AgAlF5K (#47) | PET-MAD-S 1.6 (machine-learned potential) (remark: doubtful: the cell and its end members may not have kept one structure) | E_mix (ref. K2AlF5 and Ag2AlF5, both P4/mmm) 4.192 meV/atom